{"compound": "gaseous CoH(CH3O)(CO)2(NO)", "method": "r2SCAN-D4//ωB97X-D3(BJ)", "remark": "spin-contaminated; a species has a lower, rearranged form", "E_T − E_S [kJ/mol]": 48.3}
{"compound": "gaseous Ni(dmap)2", "system": "dmap: 1-dimethylamino-2-propoxide", "method": "ωB97M-V//ωB97X-D3(BJ)", "E_T − E_S [kJ/mol]": 12.9}
{"compound": "gaseous Ni(iPr-fmd)2", "system": "iPr-fmd: N,N'-diisopropylformamidinato", "method": "PBE0-D3(BJ)", "remark": "a ground state's spin is unsure", "relative energy of the triplet state (singlet = 0) [kJ/mol]": 1.0}
{"compound": "gaseous Ru(nacnac)2", "system": "nacnac: N,N'-dimethyl-2,4-pentanediiminato", "method": "ωB97M-V//PBE0-D3(BJ)", "remark": "a ground state's spin is unsure", "relative energy of the triplet state (singlet = 0) [kJ/mol]": 11.2}
{"compound": "gaseous NiCl2(PMe3)2", "method": "r2SCAN-D4//PBE0-D3(BJ)", "remark": "a ground state's spin is unsure", "relative energy of the triplet state (singlet = 0) [kJ/mol]": 17.6}
{"compound": "gaseous Mo(N(CH3)2)3(OSiH3)", "method": "PBE0-D3(BJ)//ωB97X-D3(BJ)", "E_T − E_S [kJ/mol]": 18.3}
{"compound": "gaseous Zr(OH)2", "method": "ωB97M(2)//PBE0-D3(BJ)", "remark": "a ground state's spin is unsure", "relative energy of the triplet state (singlet = 0) [kJ/mol]": -4.1}
{"compound": "gaseous NbCp(CO)3", "method": "PBE0-D3(BJ)//ωB97X-D3(BJ)", "E_T − E_S [kJ/mol]": 12.1}
{"compound": "gaseous PtO(CH3)2(cod)", "system": "cod: 1,5-cyclooctadiene", "method": "r2SCAN-D4//ωB97X-D3(BJ)", "remark": "a species has a lower, rearranged form", "E_T − E_S [kJ/mol]": 38.7}
{"compound": "gaseous Ni(thd)2", "system": "thd: 2,2,6,6-tetramethyl-3,5-heptanedionato", "method": "r2SCAN-D4//PBE0-D3(BJ)", "remark": "a ground state's spin is unsure", "relative energy of the triplet state (singlet = 0) [kJ/mol]": 28.2}
{"compound": "gaseous MoCpI(CO)2", "method": "PW6B95-D3(BJ)//ωB97X-D3(BJ)", "E_T − E_S [kJ/mol]": 10.0}
{"compound": "gaseous Ni(SiHCl2)Cp", "method": "ωB97M-V//ωB97X-D3(BJ)", "remark": "a ground state's spin is unsure", "E_T − E_S [kJ/mol]": 6.8}